Crystal	Method	Remark	DOS near E_F (about ±0.4 eV) [states/eV per atom]
bismuth-I	vdW-DF3-opt2	doubtful	0.195